formula  symmetry  system  method  remark  result
orthorhombic TaSi  Pnma  -  v2-sregTM  -  electronic density of states near the Fermi level (within about 0.4 eV) 0.512 states/eV per atom
cubic NbOsSb  F-43m  neutral Os self-interstitial, simulation box of 24 atoms  PBEsol  doubtful: the moment doesn't fit the electron count, so bands are partly filled on this k-mesh  net magnetic moment of the simulation cell (spin only) 1.778 μ_B; largest local spin magnetic moment μ_spin 0.188 μ_B
monoclinic ordered Cu₂SiSe₂.₅S₀.₅  Cm  -  PBEsol  -  harmonic mean of the directional hole effective masses 0.610 mₑ; formation energy referenced to the Cmc21 phases of Cu₂SiS₃ and Cu₂SiSe₃ 7.439 meV per atom
rhombohedral Sb₂SSe₂  R3m  -  PBEsol+D3  -  harmonic mean of the directional hole effective masses 0.379 mₑ